First-principles data

Calculations on the (0001) surface of BiScWO6 (P-31c) (ending in half a plane of Bi over 3 O) with DFT-r2SCAN yield a calculated gap at face of 1.82 eV. With DFT-r2SCAN, we obtain for B2 Ca2 Ge1 O7(201) (P-42_1m, #113) (O termination above O, O and B) a calculated gap at face of 4.93 eV. Calculations on Ba3 Li1 O9 Ru2(001) (Cmcm, #63) (half a plane of Li termination above BaO3) with DFT-r2SCAN yield a calculated gap at face of 0.00 eV. With r2SCAN+rVV10, we obtain for Ag2 Ba1 S2 Se2 Sn1(10-1) (C2, #5) (SeS termination above Ag) a calculated gap at face of 0.54 eV. With DFT-r2SCAN, we obtain for B2 Ba2 Mg1 O6(01-15) (R-3m, #166) (O termination above 2 O) a calculated gap at face of 4.11 eV. Calculations on Ge1 N4 Sn1 Zn2(120) (Pmn2_1, #31) (ZnN termination above Sn, N and ZnN) with DFT-r2SCAN yield a calculated gap at face of 0.77 eV. Calculations on chalcopyrite AgAlSe2(110) (Se termination above AgAl) with DFT-r2SCAN yield a calculated gap at face of 1.79 eV. With r2SCAN+rVV10, we obtain for orthorhombic HgO(021) (O termination above 2 Hg) a calculated gap at face of 1.50 eV. With r2SCAN+U, we obtain for Bi1 Mn1 O5 P1(10-1) (P2_1/c, #14) (O termination above O, O and BiMn) a calculated gap at face of 2.84 eV. Calculations on the (111) surface of KNaMoO2F4 (P4/nmm) (ending in O over MoF3) with DFT-r2SCAN yield a calculated gap at face of 1.97 eV. With DFT-r2SCAN, we obtain for half-Heusler ScNiBi(100) (F-43m, #216) (half a plane of Ni termination above ScBi) a calculated gap at face of 0.00 eV. With DFT-r2SCAN, we obtain for Ca1 Cu1 O8 P2 Sr1(010) (P-1, #2) (O (out of SrO) termination above PO (out of CaPO2), O, CaO (out of CaPO2), O, Sr (out of SrO) and Cu) a calculated gap at face of 0.65 eV. Calculations on Zn2SiO4-IV(011) (SiO termination above O) with DFT-r2SCAN yield a calculated gap at face of 2.62 eV. With DFT-r2SCAN, we obtain for I1 Li1 O3(100) (Pna2_1, #33) (Li termination above O) a calculated gap at face of 4.26 eV. Calculations on Hg2 S3 Zn1(100) (Cmc2_1, #36) (HgS termination above ZnS) with DFT-r2SCAN yield a calculated gap at face of 0.64 eV. Calculations on Ge1 O2(010) (Pna2_1, #33) (O termination above Ge, O and O) with DFT-r2SCAN yield a calculated gap at face of 2.79 eV.